Computed values

Crystal & Symmetry & Theory & Computed least direct gap [eV] & Computed band gap with spin-orbit coupling [eV] & Density [g/cm³] & Energy above competing phases [meV/atom] \\
\hline
BiSeO$_4$ & P-1 & HSE06+D3 & 4.33 & 3.66 & 6.53 & 145 \\
MgAl$_2$GeN$_4$ & Cmmm & HSEsol & 4.78 & 4.41 & 4.99 & 198 \\